Relaxed structures from a DFT study of these cases:
- tricarbonyl(2,3-dimethylbutadiene)ruthenium adsorbed on 4H-SiC(0001), with one H on each top Si atom
- the reaction Ru(dmbd)(CO)3 → Ru(dmbd)(CO)2* + CO (Ru(dmbd)(CO)3 = tricarbonyl(2,3-dimethylbutadiene)ruthenium) on 4H-SiC(0001), with one H on each top Si atom
- the reaction Si-H* + Ru(dmbd)(CO)3 → Si-Ru(CO)3(dmbd·H)* (Ru(dmbd)(CO)3 = tricarbonyl(2,3-dimethylbutadiene)ruthenium) on 4H-SiC(0001), with one H on each top Si atom

They can include metastable forms and reference structures, such as a clean host or a free molecule. Learned potentials proposed many of the starting structures, and made any amorphous part.

A slab (C57H34O3RuSi48), relaxed in r2SCAN+rVV10 with the first 36 atoms held:
143
Lattice="10.6518 0 0 -5.3259 9.2248 0 0 0 32.5" pbc="T T F"
H 0 0 6
H 5.326 0 6
H 2.663 1.537 6
H 7.989 1.537 6
H 0 3.075 6
H 5.326 3.075 6
H -2.663 4.612 6
H 2.663 4.612 6
H 0 6.15 6
H 5.326 6.15 6
H -2.663 7.687 6
H 2.663 7.687 6
C 0 0 7.098
C 5.326 0 7.098
C 2.663 1.537 7.098
C 7.989 1.537 7.098
C 0 3.075 7.098
C 5.326 3.075 7.098
C -2.663 4.612 7.098
C 2.663 4.612 7.098
C 0 6.15 7.098
C 5.326 6.15 7.098
C -2.663 7.687 7.098
C 2.663 7.687 7.098
Si 3.551 0 7.729
Si 8.876 0 7.729
Si 0.888 1.537 7.729
Si 6.214 1.537 7.729
Si -1.775 3.075 7.729
Si 3.551 3.075 7.729
Si 0.888 4.612 7.729
Si 6.214 4.612 7.729
Si -1.775 6.15 7.729
Si 3.551 6.15 7.729
Si -4.438 7.687 7.729
Si 0.888 7.687 7.729
C 8.874 0 9.617
C 0.885 1.535 9.614
C 6.211 1.54 9.616
C 3.552 3.077 9.615
C 8.874 3.078 9.617
C 0.891 4.612 9.616
C 6.213 4.615 9.62
C -1.774 6.148 9.617
C 3.554 6.151 9.62
C 0.892 7.686 9.617
C 6.213 7.685 9.619
C -1.776 9.22 9.614
Si 2.663 1.537 10.232
Si 7.986 1.539 10.243
Si -0.002 3.075 10.238
Si 5.325 3.08 10.249
Si 2.668 4.614 10.249
Si 0.004 6.148 10.243
Si -2.664 7.681 10.247
Si 0.001 9.223 10.238
Si 5.322 9.22 10.247
Si -2.666 4.616 10.253
Si 5.328 6.151 10.258
Si 2.668 7.686 10.253
C 2.664 1.537 12.104
C 7.985 1.54 12.124
C -0.003 3.076 12.115
C 5.324 3.082 12.136
C 2.67 4.615 12.136
C 7.984 4.618 12.143
C 0.004 6.148 12.125
C 5.328 6.152 12.149
C -2.665 7.679 12.132
C 2.671 7.685 12.143
C 0.003 9.223 12.116
C 5.32 9.218 12.131
Si 1.777 0.002 12.736
Si 4.436 1.534 12.741
Si 9.761 1.539 12.749
Si 1.774 3.07 12.739
Si 7.102 0.001 12.756
Si 7.099 3.076 12.768
Si -0.887 4.613 12.757
Si 4.445 4.625 12.795
Si 1.777 6.149 12.768
Si 7.09 6.151 12.806
Si -0.884 7.686 12.751
Si 4.446 7.676 12.803
C 1.779 0.007 14.606
C 7.1 0.004 14.645
C 4.43 1.525 14.621
C 9.758 1.545 14.634
C 1.769 3.061 14.617
C -0.882 4.612 14.646
C -0.878 7.687 14.635
C 7.096 3.075 14.666
C 4.444 4.624 14.7
C 1.778 6.147 14.669
C 7.093 6.155 14.726
C 4.448 7.679 14.723
Si 0.019 0.02 15.235
Si 5.324 0.001 15.249
Si 2.66 1.532 15.237
Si 0.003 3.073 15.247
Si 5.306 3.056 15.248
Si 2.655 4.585 15.244
Si -2.653 7.717 15.246
Si 7.99 1.536 15.262
Si -2.652 4.609 15.279
Si -0.004 6.151 15.265
Si 2.657 7.697 15.276
Si 5.328 6.141 15.516
H 5.321 0.013 16.742
H 0.125 0.137 16.702
H 2.657 1.53 16.73
H 5.233 2.952 16.72
H 0.014 3.069 16.741
H 2.589 4.461 16.714
H -2.599 7.886 16.709
H 8.008 1.519 16.756
H -2.586 4.555 16.765
H -0.026 6.157 16.759
H 2.592 7.743 16.767
H -2.788 6.464 17.883
H 4.82 7.876 17.976
H 9.654 0.17 18.431
C 5.94 4.365 18.437
C 3.26 5.733 18.433
Ru 5.2 6.06 18.359
O 6.48 3.394 18.726
C -3.417 6.681 18.746
H -1.22 8.125 18.69
H 0.795 1.847 18.771
O 2.194 5.648 18.838
C 4.891 8.568 18.88
C -3.313 8.131 19.129
C -4.352 8.979 19.202
H 3.584 0.373 19.505
C -1.897 8.522 19.452
C 1.052 1.195 19.613
H -2.977 6.089 19.56
H 4.304 8.262 19.746
H 2.034 1.484 19.98
C 5.201 6.029 20.265
H 0.325 1.407 20.403
H -1.586 8.081 20.405
O 5.25 5.967 21.403

A slab (C57H34O3RuSi48), relaxed in r2SCAN+rVV10 with the first 36 atoms held:
143
Lattice="10.6518 0 0 -5.3259 9.2248 0 0 0 32.5" pbc="T T F"
H 0 0 6
H 5.326 0 6
H 2.663 1.537 6
H 7.989 1.537 6
H 0 3.075 6
H 5.326 3.075 6
H -2.663 4.612 6
H 2.663 4.612 6
H 0 6.15 6
H 5.326 6.15 6
H -2.663 7.687 6
H 2.663 7.687 6
C 0 0 7.098
C 5.326 0 7.098
C 2.663 1.537 7.098
C 7.989 1.537 7.098
C 0 3.075 7.098
C 5.326 3.075 7.098
C -2.663 4.612 7.098
C 2.663 4.612 7.098
C 0 6.15 7.098
C 5.326 6.15 7.098
C -2.663 7.687 7.098
C 2.663 7.687 7.098
Si 3.551 0 7.729
Si 8.877 0 7.729
Si 0.888 1.537 7.729
Si 6.214 1.537 7.729
Si -1.775 3.075 7.729
Si 3.551 3.075 7.729
Si 0.888 4.612 7.729
Si 6.213 4.612 7.729
Si -1.775 6.15 7.729
Si 3.551 6.15 7.729
Si -4.438 7.687 7.729
Si 0.888 7.687 7.729
C 3.551 0 9.617
C 8.877 0 9.616
C 0.888 1.537 9.616
C 6.214 1.537 9.616
C -1.775 3.075 9.617
C 3.551 3.075 9.616
C 0.888 4.612 9.616
C 6.214 4.612 9.616
C -1.775 6.15 9.617
C 3.551 6.15 9.617
C -4.438 7.687 9.617
C 0.888 7.687 9.616
Si 0 0 10.245
Si 5.326 0 10.245
Si 2.663 1.538 10.246
Si 7.989 1.537 10.245
Si 0 3.075 10.245
Si 5.326 3.075 10.245
Si -2.663 4.613 10.246
Si 2.663 4.612 10.246
Si 0 6.15 10.245
Si 5.326 6.15 10.246
Si -2.663 7.687 10.246
Si 2.663 7.687 10.245
C 0 0 12.129
C 5.326 0 12.129
C 2.663 1.538 12.129
C 7.989 1.537 12.128
C 0 3.075 12.129
C 5.326 3.075 12.128
C -2.663 4.613 12.13
C 2.663 4.613 12.129
C 5.326 6.15 12.129
C 0 6.15 12.128
C -2.663 7.687 12.13
C 2.663 7.687 12.128
Si 1.775 0.001 12.764
Si 7.101 0 12.763
Si -0.887 1.538 12.764
Si 4.439 1.538 12.764
Si 1.775 3.075 12.764
Si 7.101 3.074 12.762
Si -0.887 4.612 12.762
Si 4.438 4.612 12.763
Si -3.551 6.15 12.765
Si 1.776 6.15 12.764
Si -0.887 7.687 12.763
Si 4.438 7.688 12.763
C 1.775 0.001 14.656
C 7.101 0 14.655
C -0.887 1.537 14.657
C 4.439 1.538 14.656
C 1.776 3.075 14.656
C 7.101 3.074 14.653
C -0.886 4.612 14.653
C 4.438 4.612 14.655
C -3.551 6.15 14.661
C 1.775 6.15 14.657
C -0.887 7.688 14.655
C 4.438 7.688 14.653
Si 5.327 0 15.272
Si 2.664 1.539 15.275
Si 7.989 1.537 15.272
Si 0.001 3.075 15.273
Si 5.326 3.076 15.271
Si -2.66 4.609 15.268
Si 2.663 4.613 15.275
Si 0 6.15 15.271
Si 5.322 6.151 15.272
Si -2.662 7.69 15.268
Si 2.663 7.688 15.274
Si 5.325 9.223 15.274
H 2.668 1.541 16.763
H 7.987 1.54 16.763
H 0 3.077 16.764
H 5.329 3.079 16.763
H -2.647 4.592 16.757
H 2.665 4.613 16.765
H -0.005 6.149 16.763
H 5.306 6.155 16.762
H -2.655 7.702 16.76
H 2.664 7.692 16.762
H -0.001 9.222 16.764
H 5.32 9.217 16.764
H -3.419 6.172 18.245
H -1.439 7.117 19.133
O 1.659 0.48 19.154
H 6.294 4.912 19.155
C 6.896 5.812 19.208
O 3.152 6.928 19.405
C -4.073 8.778 19.695
C 4.195 7.08 19.854
H -0.775 5.725 19.977
C -1.476 6.561 20.07
C -2.857 6.027 20.308
Ru 5.948 7.221 20.606
H -1.12 7.207 20.87
H 5.579 4.52 20.968
C 7.275 5.753 21.607
C 5.916 5.285 21.657
C 5.528 8.211 22.184
H 5.468 5.218 22.643
H -1.906 6.822 22.791
C -2.588 5.976 22.862
H -1.993 5.085 23.082
O 5.28 8.772 23.154
H -3.255 6.139 23.708
